Computed values

Crystal; System; Functional; Remark; Result
low-density a-InGaZnO4 model with ρ = 5.24 g·cm⁻³; "O atom (bonded to 2 In and 2 Zn; 2.90 Å from the defect) at an O vacancy (charge 0; the missing O was bonded to 2 In and 1 Zn; nearest metals In at 1.6 Å, In at 1.7 Å, Zn at 2.2 Å, Ga at 3.2 Å and Zn at 3.3 Å)"; HSE06 on r²SCAN geometries; "such values missed their lab check; a learned potential made the glass"; electric quadrupole coupling constant C_Q of the O-17 nucleus -1.61 MHz
amorphous SiO2 with 4.1 OH per nm²; "reaction O-H* + HfI4 → O-HfI3* + HI at a full inhibitor layer of butylphosphonic acid (bound by BuPO3H2 + OH* → PC4H10O3* + H2O; 3.4 per nm²), 1.45 nm² cell"; HSE06-D3(BJ)//r²SCAN+rVV10; "not checked against measurements; an unconfirmed saddle; one patch of a glass that a learned potential made; the slab has a lower form"; "E_TS − E(separated reactants) 0.77 eV; surface reaction barrier starting from the adsorbed state 2.80 eV; ΔE_TS = E_TS(with inhibitor) − E_TS(without inhibitor), best site on each surface 1.71 eV"